Calculated properties

compound  space group  system  theory  remark  result
MnP-type PdGe  Pnma  (001) surface, 6.2 Å film  PBEsol  -  average nearest-neighbour interatomic distance 2.475 Å; vertical distance between the film's topmost and bottommost nuclei 5.098 Å; shortest interatomic contact 2.466 Å
HfO$_4$W  Cmmm  -  LDA  doubtful: it includes the strain energy of another functional's geometry  enthalpy of formation -2.96 eV/atom